[a learned potential] amorphous Si94Ti6 oxynitride with 9% N: dens. = 2.335 g/cm3, total atomic number density = 68.81 atoms/nm³, mean cation co-ordination number = 4.015
[r2SCAN+rVV10] Hf₀.₄Zr₀.₃₁La₀.₂₉O₁.₈₅₅ glass (remark: a learned potential made the glass): dens. = 7.177 g/cm3, elastic modulus = 119 GPa, mean number of nearest neighbours around a cation = 6.52, average bond length d_avg = 2.237 angstrom, formation energy per atom = -3.74 eV per atom
[r2SCAN+rVV10] amorphous Sn75Al25 oxide (remark: a learned potential made the glass): dens. = 5.999 g/cm3, elastic modulus = 146 GPa, mean number of nearest neighbours around a cation = 5.65, average bond length d_avg = 2.018 angstrom, formation energy per atom = -2.05 eV per atom
[r2SCAN+rVV10] As₅₀Ge₁₄Sb₅Se₃₁ glass (remark: a learned potential made the glass): dens. = 4.736 g/cm3, elastic modulus = 26.1 GPa, CN_avg = 2.85, average bond length d_avg = 2.476 angstrom, formation energy per atom = -0.0152 eV per atom
[r²SCAN] non-crystalline Al₅B₂₄Co₆₅Nb₆ (remark: a learned potential made the glass): dens. = 7.913 g/cm3, CN_avg = 12.1, average bond length d_avg = 2.422 angstrom, formation energy per atom = -0.0542 eV per atom
[a learned potential] Ge₃₈Se₄₃Si₁₉ glass: dens. = 4.096 g/cm3, total atomic number density = 36.88 atoms/nm³, ⟨CN⟩ = 3.138
[r2SCAN+rVV10] As₁₀Ge₉Se₈₁ glass (remark: a learned potential made the glass): dens. = 4.259 g/cm3, elastic modulus = 13.4 GPa, CN_avg = 2.27, average bond length d_avg = 2.384 angstrom, formation energy per atom = -0.0188 eV per atom
[r2SCAN+rVV10] amorphous Si84Al16 oxynitride with 59% N (remark: a learned potential made the glass): dens. = 2.918 g/cm3, elastic modulus = 197 GPa, mean number of nearest neighbours around a cation = 4.03, average bond length d_avg = 1.727 angstrom, formation energy per atom = -1.80 eV per atom
[r2SCAN+rVV10] Si₀.₅₄Ba₀.₂₃Al₀.₁₂Mg₀.₁₁O₁.₆ glass (remark: a learned potential made the glass): dens. = 3.323 g/cm3, elastic modulus = 60.5 GPa, mean number of nearest neighbours around a cation = 4.85, average bond length d_avg = 2.101 angstrom, formation energy per atom = -3.13 eV per atom
[r2SCAN+rVV10] Al₀.₅₇Zn₀.₁₉Na₀.₁₄Si₀.₁O₁.₃₁₅ glass (remark: a learned potential made the glass): dens. = 3.305 g/cm3, elastic modulus = 107 GPa, mean number of nearest neighbours around a cation = 4.44, average bond length d_avg = 1.927 angstrom, formation energy per atom = -2.82 eV per atom
[r2SCAN+rVV10] amorphous GeO2-doped HfO2 (8 mol% GeO2) (remark: a learned potential made the glass): dens. = 9.072 g/cm3, elastic modulus = 143 GPa, mean number of nearest neighbours around a cation = 6.28, average bond length d_avg = 2.088 angstrom, formation energy per atom = -3.57 eV per atom
[r2SCAN+rVV10] Hf₀.₅Si₀.₃₆Ti₀.₁₄O₂ glass (remark: a learned potential made the glass): dens. = 5.770 g/cm3, elastic modulus = 92.8 GPa, mean number of nearest neighbours around a cation = 5.20, average bond length d_avg = 1.938 angstrom, formation energy per atom = -3.35 eV per atom